Computed values

ZnN6 [P21/c] (+2% biaxial strain in the (001) plane) was studied in PET-MAD-S 1.6+D3(BJ) (machine-learned potential), where its volume per atom equals 13.8 Å3/atom.
Within r2SCAN, Cd2 Hg1 S4 Zn1 [Pmm2] (remark: without LO-TO splitting) is found to have a top zone-centre optical mode of 308 1/cm.
Within PBEsol, In5Ga2Sb3As4 [R3m] (-3.6% uniaxial strain along [0001]) is found to have a theoretical bandgap of 0.00 eV.
Within HSE06+BSE, vacancy-ordered double perovskite Cs2ZrBr6 (using the Rb2ZrBr6 cell parameters) is found to have a binding energy of the lowest zero-momentum exciton of 1.417 eV and a lowest dipole-allowed exciton energy of 2.769 eV.